| formula | system | functional | remark | isotropic component of the ¹⁷⁷Hf hyperfine tensor [MHz] | ¹⁷⁷Hf anisotropic hyperfine parameter b (A∥ = a + 2b) [MHz] |
|---|---|---|---|---|---|
| m-HfO2 | Ta-for-Hf substitution next to a N-for-O substitution, charge -1, spin 1/2, on the O site with 4 Hf at a mean 2.20 Å, about C1 symmetry, nucleus: Hf with 6 O at 2.05 to 2.26 Å and 1 N at 2.12 Å, 3.34 Å from the atom with the most spin | DD-PBE0 on HSE06 geometries | hardly checked against measurements for such a metal; the isotropic part lacks core polarization | 19.1 | -0.36 |